Computed values

Formula; Case; Theory; Remark; Result
clean Cu(110); ordered monolayer of the carboxylic acid C7H6O2 (R-COOH → RCOO* + ½ H2, R = phenyl), surface density 3.72 molecules per nm², 1 in each cell; rev-vdW-DF2; "not checked against measurements; a thicker slab binds a little more weakly"; "energy change per molecule on reaction of the gas with the uncoated surface (negative if energy is released) -1.42 eV; ΔE_rxn per unit area (vs uncoated surface + gas, negative if exothermic) -5.3 eV/nm²"
bare rutile SnO₂(110); ordered monolayer of the carboxylic acid C3H6O2 (R-COOH → RCOO* + H*, R = ethyl, H* on a surface anion), surface density 3.11 molecules per nm², 2 in each cell; optB88-vdW on rev-vdW-DF2 geometries; "not checked against measurements; sensitive to the slab's thickness"; energy change per molecule on reaction of the gas with the uncoated surface (negative if energy is released) -2.60 eV
pristine RuAl(110); ordered monolayer of the carboxylic acid C12H22O2 (R-COOH → RCOO* + ½ H2, R = undec-10-enyl), surface density 3.99 molecules per nm², 1 in each cell; BEEF-vdW on rev-vdW-DF2 geometries; "not checked against measurements; r2SCAN+rVV10's magnetism here may be an artefact"; "energy change per molecule on reaction of the gas with the uncoated surface (negative if energy is released) -1.83 eV; surface work function prior to functionalisation 4.90 eV"
bare rutile GeO₂(110); ordered monolayer of the carboxylic acid C11H5F17O2 (R-COOH → RCOO* + H*, R = 1H,1H,2H,2H-perfluorodecyl, H* on a surface anion), surface density 3.74 molecules per nm², 2 in each cell; BEEF-vdW on rev-vdW-DF2 geometries; "not checked against measurements; sensitive to the slab's thickness"; energy change per molecule on reaction of the gas with the uncoated surface (negative if energy is released) -2.09 eV
H-passivated diamond(111) surface, with every outermost C atom capped by one H; ordered monolayer of the alkene C12H7F17 (C-H* + R-CH=CH2 → C-CH2CH2R*, R = 1H,1H,2H,2H-perfluorodecyl), surface density 3.65 molecules per nm², 2 in each cell; rev-vdW-DF2; not checked against measurements; "energy change per molecule on reaction of the gas with the uncoated surface (negative if energy is released) -0.90 eV; ΔE_rxn per unit area (vs uncoated surface + gas, negative if exothermic) -3.3 eV/nm²"
bare Ni(111); ordered monolayer of the sulfonic acid C6H6O3S (R-SO3H → RSO3* + ½ H2, R = phenyl), 4.81 molecules per nm², 2 per cell; rev-vdW-DF2; not checked against measurements; "energy change per molecule on reaction of the gas with the uncoated surface (negative if energy is released) -1.31 eV; ΔE_rxn per unit area (vs uncoated surface + gas, negative if exothermic) -6.3 eV/nm²; surface work function prior to functionalisation 5.36 eV"
clean Ir(111); ordered monolayer of the alcohol C18H38O (R-OH → RO* + ½ H2, R = octadecyl), surface density 5.24 molecules per nm², 1 in each cell; r2SCAN+rVV10 on rev-vdW-DF2 geometries; "not checked against measurements; a thicker slab probably binds a little more strongly"; energy change per molecule on reaction of the gas with the uncoated surface (negative if energy is released) -1.36 eV
clean Au(111); ordered monolayer of the alcohol C10H5F17O (R-OH → RO* + ½ H2, R = 1H,1H,2H,2H-perfluorodecyl), surface density 2.75 molecules per nm², 1 in each cell; r2SCAN+rVV10 on rev-vdW-DF2 geometries; "not checked against measurements; without the herringbone reconstruction"; "energy change per molecule on reaction of the gas with the uncoated surface (negative if energy is released) -0.07 eV; surface work function prior to functionalisation 5.28 eV"
clean wurtzite ZnO(101̄0) slab; ordered monolayer of the thiol C11H25NS (R-SH → RS* + H*, R = 11-aminoundecyl, H* on a surface anion), surface density 3.98 molecules per nm², 2 in each cell; BEEF-vdW on rev-vdW-DF2 geometries; not checked against measurements; energy change per molecule on reaction of the gas with the uncoated surface (negative if energy is released) -2.33 eV
clean Ru(101̄0); ordered monolayer of the carboxylic acid C9H18O2 (R-COOH → RCOO* + ½ H2, R = octyl), surface density 3.49 molecules per nm², 2 in each cell; r2SCAN+rVV10 on rev-vdW-DF2 geometries; not checked against measurements; "energy change per molecule on reaction of the gas with the uncoated surface (negative if energy is released) -2.52 eV; surface work function prior to functionalisation 4.83 eV"
clean Ta(110); ordered monolayer of the phosphonic acid C6H7O3P (R-PO(OH)2 → RPO3* + H2, R = phenyl), surface density 5.21 molecules per nm², 2 in each cell; BEEF-vdW on rev-vdW-DF2 geometries; not checked against measurements; "energy change per molecule on reaction of the gas with the uncoated surface (negative if energy is released) -3.19 eV; surface work function prior to functionalisation 5.01 eV"
Ta-terminated (0001) face of θ-TaN; ordered monolayer of the thiol C12H26S (R-SH → RS* + ½ H2, R = dodecyl), surface density 3.84 molecules per nm², 2 in each cell; r2SCAN+rVV10 on rev-vdW-DF2 geometries; "not checked against measurements; the uncoated surface has a lower, rebuilt form"; energy change per molecule on reaction of the gas with the uncoated surface (negative if energy is released) -4.19 eV